Computed values

r2SCAN+D3(BJ) predicts that ZrTiSe2S2 (P2/m) has an average distance between Se and its 3 nearest neighbours of 2.628 Å.
HSEsol predicts that rutile VO2 (P42/mnm) has a DOS near E<sub>F</sub> (about ±0.2 eV) of 0.027 states/eV per atom, an electron spin polarization in an energy window around E<sub>F</sub> of 100 % and a highest spin moment of any atom of 0.884 Bohr magnetons.
HSE06 hybrid DFT predicts that hexagonal As<sub>2</sub>BaCa (No. 187) (ε = +2% along [1-100], all other strain components zero) has a ⟨d<sub>NN</sub>⟩ of 2.872 Å, a distance from arsenic to the closest atom in its first coordination shell of 2.529 Å and a largest As–ligand distance in the first coordination shell of 2.529 Å.
HLE17 gives Al6Pb5 (R-3c) a theoretical bandgap energy of 0.00 eV.
HISS gives monoclinic AsS<sub>2</sub>Ti<sub>2</sub> (No. 12) a theoretical bandgap energy of 0.00 eV.
r2SCAN-L gives Sn2MoS3Te3 (P3m1) (remark: doubtful: it includes the strain energy of another functional's geometry) a formation energy of -0.23 eV per atom.
MACE-MPA-0 (machine-learned potential) predicts that tetragonal AlC<sub>2</sub>Co<sub>4</sub>Fe<sub>2</sub>Ga (No. 139) has a formation energy of -0.18 eV per atom.
DFT (PBEsol) gives tetragonal BRh<sub>2</sub>RuSc (No. 123) a DOS near E<sub>F</sub> (about ±0.2 eV) of 0.507 states/eV per atom, a VRH shear modulus G of 127.4 GPa, an E<sub>Hill</sub> of 321.0 GPa, an elastic constant C<sub>11</sub> of 459.8 GPa, an elastic constant C<sub>12</sub> of 106.7 GPa and an elastic constant C<sub>13</sub> of 101.2 GPa.
PBEsol+D3 predicts that InAl4P5 (I-4) has a theoretical min. direct gap of 1.968 eV.
rev-vdW-DF2 predicts that hexagonal AsSSc<sub>2</sub> (No. 194) (remark: doubtful: it includes the strain energy of another functional's geometry) has a formation energy of -1.74 eV per atom.
rVV10 predicts that trigonal Mn<sub>8</sub>SeTe<sub>7</sub> (No. 156) (remark: not the ground state; doubtful: it includes the strain energy of another functional's geometry) has a formation energy of 0.03 eV per atom.
PET-OMAD-S (machine-learned potential) predicts that cubic Al<sub>3</sub>Ru<sub>4</sub>Sn (No. 229) has a compression modulus of 204 GPa.
r2SCAN+D3(BJ)-ATM+SOC gives tetragonal CaSiZn (No. 109) a formation energy of -0.47 eV per atom.
HSE06 hybrid DFT gives cubic LiSnZn (No. 216) a theoretical bandgap energy of 0.00 eV.
DFT (PBEsol) predicts that double perovskite strontium aluminum tantalate (at 8 GPa) (remark: without LO-TO splitting) has an ω<sub>max</sub>(Γ) of 907 cm⁻¹.
DFT (PBEsol) predicts that tetragonal Cr<sub>2</sub>Zn (No. 139) (lattice fixed to that of Cr<sub>2</sub>Al) (remark: without LO-TO splitting) has an ω<sub>max</sub>(Γ) of 298 cm⁻¹.